First-principles data

Compound	Symmetry	System	Method	Remark	Result
TiPt3SSe7	Pm	-	r²SCAN+D3(BJ)	doubtful: the gap is so narrow that the bands may be crossed or inverted	calculated band gap 0.04 eV
AlB2N3	Cmc2_1	-	optB88-vdW	doubtful	harmonic mean of the directional hole effective masses 1.091 m₀
NbMo3N4	C2/m	under biaxial strain of +1% in the (010) plane	DFT-LDA	-	D(E) averaged from about 0.4 eV below to about 0.4 eV above EF 0.454 states/eV per atom
CrNbAs2Cl2	P-6m2	-	DFT-LDA	-	D(E) averaged from about 0.4 eV below to about 0.4 eV above EF 0.397 states/eV per atom